Simulation summary

| Compound | Space group | Case | Functional | Remark | Result |
|---|---|---|---|---|---|
| H in place of one Co atom 1.9 Å below the ferromagnetic Co(0001) surface | - | H sits at the side of the vacancy, whose formation is included | rev-vdW-DF2 | - | Δz of H from the topmost clean-surface atoms (positive outward) -3.01 Å; off-centre displacement of the hydrogen atom 1.07 Å; shortest H–Co distance 1.71 Å; H Bader charge -0.18 e; Δm_tot of the slab -1.9 Bohr magnetons; maximum host-atom displacement 0.07 Å |
| gas-phase protolysis Co(tmeda)Cl2 + (CH3)2NNH2 → Co(CH3N(CH3)NH)(tmeda)Cl + HCl | - | tmeda: tetramethylethylenediamine | ωB97X-D3(BJ) | - | internuclear separation of the reacting Co–Cl bond in the first reactant 2.21 Å; Mayer bond order of the first reactant's reacting cobalt–chlorine bond 0.85; q_Hirshfeld(Co) in the first reactant 0.26 e; internuclear distance of the reacting H–N bond in the second reactant 1.01 Å; Mayer bond order (MBO) of the reactive H–N bond in the second reactant 0.99 |
| hydrogen ingress at the (111) face of iridium | - | H coverage 10.3 nm⁻² (6 per cell), least strongly bound atom, lowest-energy subsurface site at depth ≤ 2.15 Å → lowest-energy site at depth 2.15–4.3 Å, others stay on the surface | r2SCAN+rVV10 on rescaled rev-vdW-DF2 geometries | not checked against measurements; metastable, as a structure with another adatom moved lies lower; not the effective barrier, as the route passes a lower minimum that would trap the atom | transition-state energy relative to the initial state, excluding zero-point energy 0.30 eV |
| vacuum-separated HfO2 (100) slab containing 6 cation planes and constructed from the non-centrosymmetric orthorhombic structure (space group Pca2_1) | - | polar axis ∥ c, uncapped, 1×2 cell, Hf-site Nd doping in the surface cation plane, 2 Nd and 1 O vacancy per 51 Å² | r2SCAN on r2SCAN+rVV10 geometries | the same calculation in r2SCAN+rVV10 missed its lab check; the doped film is only metastable; includes a lasting rearrangement of the host; the doped film is only metastable with the dopants in the middle; includes a rearrangement of a face with the dopants in the middle | E_seg, energy with the dopants at the segregated site minus that with them at the film center -1.030 eV per Nd |
| reaction MoH2Cp2* + O* → MoH2(Cp)* + cyclo[CH(O)CHCHCHCH]* on Mo(321) | - | - | harmonic transition-state theory on RPBE//rev-vdW-DF2 | an adsorbate's ring lies on the surface, and has nearly left its metal; the path's real top is probably higher; only an estimate, as no saddle converged | log10 of the forward rate constant in s⁻¹ at 200 °C, per site at unit coverages -14.3; log10 of the forward rate constant in s⁻¹ at 300 °C, per site at unit coverages -9.5; log10 of the forward rate constant in s⁻¹ at 400 °C, per site at unit coverages -6.2 |
| bare GaN(10-10) | - | O atom (in C6O5W; bonded to C; 5.2 Å above the adsorbate-free surface's top heavy atom) of reacted W(CO)6 (split into C6O5W (on Ga and N) and O (on Ga)), coverage 1.01 per nm² | r2SCAN ΔSCF on r2SCAN+rVV10 geometries | its lab check passed, but had no case like this; other products may be lower; less sure, as electrons probably drifted into a level that the hole pulls down | O 1s core-level binding energy (CLBE, from the surface's pre-adsorption vacuum level, aligned to one measured peak) 538.74 eV |
| Mg3CdTe4 | P-43m | P on Mg's site, an ordered alloy | DD-RSH-CAM | - | ZPL for capture of a valence-band hole (initial charge state 0) 1.83 eV; d_FC (hole capture, initial charge state 0) 0.87 eV; ⟨ħω⟩ (h⁺ capture, initial q = 0) 23 meV; lower bound on the electron–phonon coupling strength (Huang–Rhys S) for hole capture at defect charge 0 37.9; ΔE_b (classical, nonradiative hole capture, q = 0) 0.26 eV; emission peak energy for radiative hole capture in charge state 0 0.95 eV |
| CF4 on the bare (0001) facet of hexagonal La2O3 | - | adsorbed without dissociation, 0.83/nm² | r2SCAN+rVV10 | - | Q_Bader(adsorbate), net -0.03 e; adsorbate-induced shift of the vacuum level -0.10 eV |
| non-crystalline Ga2O3 | - | H atom (of a hydroxyl; nearest O at 0.976 and 1.99 Å; its O has Ga at 1.92 Å (which has 5 O), Ga at 1.96 Å (3 O)) at interstitial H (charge -1; as a hydroxyl; nearest metals Ga at 2.4 Å, Ga at 2.5 Å, Ga at 2.7 Å, Ga at 2.9 Å and Ga at 3.2 Å) | DFT (r2SCAN) | such values missed their lab check, which had only other elements; a learned potential made the glass; metals trap two of the electrons; includes a lasting rearrangement of the glass | C_Q(²H) 0.264 MHz; η_Q 0.05 |
| α-Al2O3 | - | Zr–Cl defect pair (Zr_Al–Cl_O), charge +1, spin 1/2, about C1 symmetry, nucleus: Zr with 5 O at 2.01 to 2.27 Å and 1 Cl at 2.39 Å, part of the defect and with the most spin | DD-PBE0 on HSE06 geometries | not checked against measurements | ⁹¹Zr quadrupole coupling constant C_Q -72.6 MHz |
| Ge on Ga's site with added H near the interface of Al2O3 on GaN(0001) | - | 3.5 Å deep in GaN, interface 1, Ga-face (0001) GaN/Al2O3 | DFT (r2SCAN) | one site in one model; the passivant doesn't stay bonded at the defect; its depth differs with its charge; not checked against measurements | passivation reaction energy relative to H2 molecules, with the Fermi level at GaN midgap (negative if exothermic) 0.08 eV |
| α-In2Se3-type monolayer of Ga2S2Se (S-Ga-S-Ga-Se from the bottom) | - | relaxed from polar initial positions, fourfold metal on the lower side, sixfold on the upper | DFT (LDA) | not checked against measurements | calculated energy gap 0.93 eV |